{"compound": "KN2Ta", "space_group": "No. 122", "method": "r2SCAN+rVV10", "calculated density [g cm⁻³]": 5.70, "cohesion energy [eV/atom]": 5.84}
{"compound": "NiHPO4·4H2O", "space_group": "P1", "method": "r2SCAN+U+rVV10", "calculated density [g cm⁻³]": 2.78}
{"compound": "Cs2HfMgTe4", "space_group": "No. 21", "method": "r2SCAN+rVV10", "calculated density [g cm⁻³]": 4.87, "signed distance to the hull of all other phases (positive above) [meV atom⁻¹]": 51, "cohesion energy [eV/atom]": 3.65}
{"compound": "BCeNNi", "space_group": "No. 129", "method": "DFT-PBE", "calculated density [g cm⁻³]": 7.64, "signed distance to the hull of all other phases (positive above) [meV atom⁻¹]": -22, "cohesion energy [eV/atom]": 6.17, "electronic DOS g(EF) [per eV per atom]": 1.14}
{"compound": "CoNiSi2W2", "space_group": "No. 40", "system": "non-spin-polarized", "method": "DFT-r2SCAN", "calculated density [g cm⁻³]": 12.43, "cohesion energy [eV/atom]": 6.17, "electronic DOS g(EF) [per eV per atom]": 0.755}
{"compound": "ScZr2", "space_group": "No. 139", "method": "DFT-PBE", "calculated density [g cm⁻³]": 5.37, "signed distance to the hull of all other phases (positive above) [meV atom⁻¹]": 65, "cohesion energy [eV/atom]": 5.46, "electronic DOS g(EF) [per eV per atom]": 1.69}
{"compound": "InKS2", "space_group": "No. 122", "method": "r2SCAN+rVV10", "calculated density [g cm⁻³]": 3.24, "cohesion energy [eV/atom]": 3.56}
{"compound": "Ba2GeSe2Te2", "space_group": "No. 11", "method": "r2SCAN+rVV10", "calculated density [g cm⁻³]": 5.34, "signed distance to the hull of all other phases (positive above) [meV atom⁻¹]": -10, "cohesion energy [eV/atom]": 4.16}
{"compound": "Au2EuP2", "space_group": "No. 139", "method": "DFT-r2SCAN", "calculated density [g cm⁻³]": 10.39, "signed distance to the hull of all other phases (positive above) [meV atom⁻¹]": 185, "cohesion energy [eV/atom]": 3.67, "electronic DOS g(EF) [per eV per atom]": 0.39}
{"compound": "Zn2(OH)4·3H2O", "space_group": "No. 5", "method": "r2SCAN+rVV10", "calculated density [g cm⁻³]": 2.82, "signed distance to the hull of all other phases (positive above) [meV atom⁻¹]": 34, "cohesion energy [eV/atom]": 3.62}
{"compound": "HoO2Rb", "space_group": "No. 166", "method": "DFT-r2SCAN", "calculated density [g cm⁻³]": 6.96, "signed distance to the hull of all other phases (positive above) [meV atom⁻¹]": -109}
{"compound": "Ca2Sn", "space_group": "Pnma", "method": "DFT-r2SCAN", "calculated density [g cm⁻³]": 3.45, "signed distance to the hull of all other phases (positive above) [meV atom⁻¹]": -64, "cohesion energy [eV/atom]": 3.24, "measured": "density 3.47 g/cm³ (single crystal, 273 K)"}